Calculated properties

CCSD(T) with measured sublimation enthalpies predicts that the reaction 1/2 Al(C2H5)3(g) + 1/2 [Cu(Me-amd)]2(g) → Cu(s) + 1/2 Al(Me-amd)(C2H5)2(g) + 1/2 HMe-amd(g) + 1/2 C2H4(g) (HMe-amd: N,N'-dimethylacetamidine, Me-amd: N,N'-dimethylacetamidinate) has a reaction enthalpy at 298 K of -0.55 eV.
ωB97M(2) with measured sublimation enthalpies and rev-vdW-DF2's formation energy of the solid predicts that the reaction 1/2 [NiCl2]2(g) + 5 SiH2Cl2(g) → NiSi(s) + 4 SiHCl3(g) + 3 H2(g) (remark: the same calculation in ωB97M-V missed its lab check) has a reaction enthalpy at 298 K of -3.30 eV.
ωB97M-V with measured sublimation enthalpies and rev-vdW-DF2's formation energy of the solid predicts that the overall reaction 5 MoOCl4(g) + 3 SiCl4(g) + 21 H2(g) ⟶ Mo5Si3(s) + 32 HCl(g) + 5 H2O(g) (remark: this method missed its lab check) has a reaction enthalpy at 298 K of -0.29 eV.
CCSD(T) with measured sublimation enthalpies and rev-vdW-DF2's formation energy of the solid gives the reaction 1/2 [ScCl3]2(g) + 5/4 Si2H6(g) → ScSi(s) + 3/2 SiCl2(g) + 15/4 H2(g) a reaction enthalpy at 298 K of 3.15 eV.
CCSD(T) with measured sublimation enthalpies gives the reaction Ru(CH2CHCHCH2)(PhEt)(g) + 8 N2O(g) → Ru(s) + PhEt(g) + 4 CO2(g) + 3 H2(g) + 8 N2(g) (PhEt: ethylbenzene) a reaction enthalpy at 298 K of -25.09 eV.
CCSD(T) with measured sublimation enthalpies predicts that the reaction WF6(g) + 3/2 SiH4(g) → W(s) + 3/2 SiF4(g) + 3 H2(g) has a reaction enthalpy at 298 K of -6.48 eV.
ωB97M(2) with measured sublimation enthalpies and rev-vdW-DF2's formation energy of the solid predicts that the reaction Cu(hfac)(cod)(g) + 3 Al(CH3CH(CH2)CH3)3(g) → CuAl2(s) + Al(CH3CH(CH2)CH3)2(hfac)(g) + cod(g) + 7/2 CH3CH(CH3)CH3(g) + 7/2 CH3C(CH2)CH3(g) (cod: 1,5-cyclooctadiene, hfac: hexafluoroacetylacetonate) (remark: the same calculation in ωB97M-V missed its lab check) has a reaction enthalpy at 298 K of -1.85 eV.
ωB97M(2) with measured sublimation enthalpies and rev-vdW-DF2's formation energy of the solid predicts that the reaction Mo(C6H6)2(g) + 4 SiH3Cl(g) → MoSi2(s) + C6H6(g) + 2 SiCl2(g) + 3 C2H2(g) + 6 H2(g) (remark: the same calculation in ωB97M-V missed its lab check) has a reaction enthalpy at 298 K of 6.27 eV.
CCSD(T) with measured sublimation enthalpies predicts that the overall reaction Pt(PF3)4 (g) + 2O2 (g) → Pt (s) + 4POF3 (g) has a reaction enthalpy at 298 K of -10.74 eV.
ωB97M(2) with measured sublimation enthalpies gives the reaction Ni(iPr-dad)2(g) + 10 CH3CH(CH3)OH(g) → Ni(s) + 10 CH3C(CH3)O(g) + 4 HCN(g) + 12 CH4(g) (iPr-dad: 1,4-diisopropyl-1,4-diazabutadiene) (remark: the same calculation in ωB97M-V missed its lab check) a reaction enthalpy at 298 K of 2.07 eV.
ωB97M(2) with measured sublimation enthalpies and rev-vdW-DF2's formation energy of the solid gives the reaction 5 TiCl4(g) + 32 SiHCl3(g) -> Ti5Si3(s) + 29 SiCl4(g) + 16 H2(g), per formula unit of Ti5Si3 (remark: the same calculation in ωB97M-V missed its lab check) a reaction enthalpy at 298 K of -0.77 eV.
ωB97M(2) with measured sublimation enthalpies and rev-vdW-DF2's formation energy of the solid predicts that the reaction Ti(N(CH3)2)4(g) + 2 SiH3CH3(g) → TiSi2(s) + 2 HN(CH3)2(g) + 2 CH3NCH2(g) + 2 H2(g) + 2 CH4(g) (remark: the same calculation in ωB97M-V missed its lab check) has a reaction enthalpy at 298 K of 1.19 eV.
ωB97M(2) with measured sublimation enthalpies and rev-vdW-DF2's formation energy of the solid predicts that the reaction Ni(EtCp)2(g) + 11/2 [AlH(CH3)2]2(g) → NiAl3(s) + 2 Al(EtCp)(CH3)2(g) + 6 Al(CH3)3(g) + 11/2 H2(g) (remark: the same calculation in ωB97M-V missed its lab check) has a reaction enthalpy at 298 K of 1.46 eV.
ωB97M-V with measured sublimation enthalpies and rev-vdW-DF2's formation energy of the solid gives the reaction CoCp2(g) + 2 Si2Cl6(g) + H2(g) → CoSi(s) + 3 SiCl4(g) + 2 CpH(g) (remark: this method missed its lab check) a reaction enthalpy at 298 K of -2.40 eV.
ωB97M(2) with measured sublimation enthalpies and rev-vdW-DF2's formation energy of the solid predicts that the reaction of one Nb(CH3O)5, 2 SiCl4 and 3/2 H2, all in the gas phase, to give one solid NbSi2 plus 5 gaseous HCHO and 8 gaseous HCl (remark: the same calculation in ωB97M-V missed its lab check) has a reaction enthalpy at 298 K of 12.05 eV.
CCSD(T) with measured sublimation enthalpies and rev-vdW-DF2's formation energy of the solid predicts that the reaction 2 Ni(PF3)4(g) + 3 Al(C2H5)3(g) → Ni2Al3(s) + 8 PF3(g) + 9 C2H4(g) + 9/2 H2(g) has a reaction enthalpy at 298 K of 7.45 eV.